Computed values

BiCa4Pt (space group C2/c) by r2SCAN → mean Bader basin volume (Ca) 19.2 Å³, mean Bader basin volume (Pt) 50.1 Å³, mean Bader basin volume (Bi) 64.2 Å³
BiHf2 (space group C2/m) by r2SCAN → mean Bader basin volume (Hf) 20.0 Å³, mean Bader basin volume (Bi) 30.5 Å³